First-principles data

With phonons at Γ and the response to a field (r²SCAN+rVV10), we obtain for rhombohedral CaSb2Te4 [R-3m, No. 166] (temperature: 600, bands: hse06, carriers: holes, doping: 19) a total (electronic + ionic) dielectric constant passed to AMSET of 53.0 and an effective phonon energy for polar optical scattering of 18 meV.
Calculations on Fe2Ga3N5 [I-4m2] (temperature: 300, mass of: Fe, mass: 140.0) with Boltzmann equation in r²SCAN, with Fe's mass set to 140 yield an average phonon linewidth-to-frequency ratio at room temperature from the r2SCAN Boltzmann transport equation with the mass of one element modified of 0.24 %, an off-diagonal share of the phonon thermal conductivity at room temperature from r2SCAN Boltzmann transport with one atomic species assigned a different mass of 0.18 %, a Γ_4ph/Γ_total of heat-carrying phonons at room temperature (r2SCAN, BTE, mass of one element changed) of 6.1 % and a κ-weighted median phonon MFP at room temperature with mass substitution on one element (Boltzmann transport, r2SCAN meta-GGA) of 157.0 nm.
With linear response in r²SCAN, we obtain for hexagonal As3CV4 [P63/mmc, No. 194] (spin-orbit: if heavy) an electron-phonon coupling constant λ of 0.31.
With r²SCAN+rVV10, we obtain for triclinic Ca2Ge2Li2Se3Sr2Te4 [P1, No. 1] a calculated E_gap of 1.41 eV.
With strained cells' stresses (r²SCAN), we obtain for tetragonal Ac2BaTe5Zn [I4/mcm, No. 140] (temperature: 900, bands: hse06, carriers: electrons, doping: 19) a longitudinal elastic modulus (AMSET input) of 65 GPa.
With r²SCAN, for the best-conducting or the mean polarisation, we obtain for cubic AlMo2Nb [Fm-3m, No. 225] (remark: above a zero of ε1 at 1.67 eV that is too damped to count) an energy of the lowest-lying plasmon mode for the most conducting or the mean polarization of 9.40 eV.
With PBEsol, we obtain for trigonal LiMgPSZn [P3m1, No. 156] a ΔH_f of -0.87 eV per atom.
Calculations on a (10-1)-oriented monoclinic CsCuNdTe3 surface [P21/m, No. 11] with r²SCAN+rVV10 yield an electron work function of 4.94 eV.
Calculations on the (10-14) surface of LaCoO3 [R-3c] (no spin) with r2SCAN yield a surface energy γ of 1.48 J m-2.
With r2SCAN, we obtain for hexagonal Bi4O13Si3Sr [P63, No. 173] a cell volume per atom of 13.9 Å3/atom.
With r2SCAN, we obtain for Mn3AsN [P-4m2] a shear modulus G of 47 GPa and an E-modulus of 121 GPa.
Calculations on tetragonal AsCu2Ga3S2Se2 [I-4m2, No. 119] with r2SCAN yield a magnetic moment per atom of 0.00 Bohr magnetons per atom.
Calculations on KNbSe2 [P63/mmc] with G0W0 from r²SCAN yield a G₀W₀ conduction-band complexity factor of 15.0, a G₀W₀ conduction-band effective mass in the light-mass direction of 0.67 mₑ, a maximum eigenvalue of the G0W0 electron effective mass tensor of 0.69 mₑ, an assured N_v*K* for electrons from one-shot GW of 6.1 and an assured m*_DOS,e (G₀W₀) of 1.96 mₑ.
With r²SCAN+U, we obtain for triclinic MnO5SiTi [P-1, No. 2] a shear modulus G of 67 GPa and an E-modulus of 172 GPa.
With r2SCAN, we obtain for monoclinic Al2O16Sn3Ta2Ti [P2, No. 3] a ΔH_f of -2.67 eV per atom.
Calculations on ZrRuOsSi [P4/nmm] (temperature: 300, bands: hse06, carriers: holes, doping: 19) with AMSET without the carriers' screening of phonons (r²SCAN's bands fitted to HSE06's, with spin-orbit coupling) yield a p-type carrier mobility at room temperature computed with AMSET of 904 cm²/(V s), an AMSET hole mobility along the second-best axis at room temperature of 1072 cm²/(V s), a POP share of the total hole scattering rate at room temperature (pure crystal) of 93 %, an inverse hole lifetime due to polar phonons in the impurity-free crystal at room temperature of 9.7 per ps, a hole mobility at p = 10¹⁹ cm⁻³ and 300 K (AMSET) of 514 cm²/(V s) and an AMSET electrical conductivity at room temperature for a hole concentration of 10¹⁹ cm⁻³ of 823 S/cm.
With r2SCAN, we obtain for orthorhombic Ge3O8Ti [Immm, No. 71] a cell volume per atom of 9.6 Å3/atom.
Calculations on Pr2RuCd4 [P4/nmm] with r2SCAN yield a hyperbolic window width ΔE of 0.00 eV, a C*_ab of 1, a lightness index L* of 79, a redness (a*) of 0.00, a colour coordinate b* of -1 and a solar absorption efficiency of a flat surface of 44 %.
Calculations on Ni6Be5Zn3 [P4/mmm] with r2SCAN yield a minimum over directions of the r2SCAN phonon-limited resistivity ρ at room temperature of 6.62 micro-ohm cm, a ρ_max/ρ_min over crystal directions in r2SCAN of 1.02, an electron-phonon resistivity at 77 K in the Ziman approximation of 0.79 micro-ohm cm, a phonon-limited temperature coefficient of resistivity α (r2SCAN, 300 K) of 0.403 % per K, a τ_Drude (300 K, r2SCAN) of 21.4 fs and an unscreened plasma frequency ω_p from the r²SCAN functional of 5.86 eV.
Calculations on monoclinic Ag2K2S4U [C2/m, No. 12] with r2SCAN yield a cell volume per atom of 24.2 Å3/atom.
Calculations on Na5InSe4 [Pbca] with HSE06 yield a calculated E_gap of 2.81 eV.
With r2SCAN, we obtain for monoclinic Ag2LaO4 [C2/c, No. 15] a cell volume per atom of 13.8 Å3/atom.
With r²SCAN+rVV10, we obtain for rhombohedral InNb6Zr [R-3m, No. 166] a density of 8.47 g/cm3, a cohesion energy of 6.14 eV per atom and a DOS at the Fermi level of 1.258 per eV per atom.
With r2SCAN, we obtain for Ba2MoO5 [P212121] a density of 6.06 g/cm3, a formation energy ΔE_cp relative to the most competing phases of -34 meV atom⁻¹ and a cohesion energy of 5.81 eV per atom.